hydroxylated monoclinic HfO2(-111) surface (2.3 terminal OH/nm², 2.3 bridging OH/nm²), surface Hf atom (bonded to 6 O, and to N of the adsorbate; 1.5 Å below the adsorbate-free surface's top heavy atom; one of 2 alike) beside intact adsorbed SiH2(NEt2)2, coverage = 0.57/nm2 / r²SCAN ΔSCF on r²SCAN+rVV10 geometries (remark: its lab check passed, but had no case like this; less sure for a transition metal in a compound) / ΔBE(Hf 4f7/2) vs. the substrate peak: 0.02 eV / ΔBE_initial(Hf 4f7/2) vs. substrate peak: 0.00 eV / final-state (screening) contribution to the Hf 4f7/2 binding energy shift from the substrate line: 0.02 eV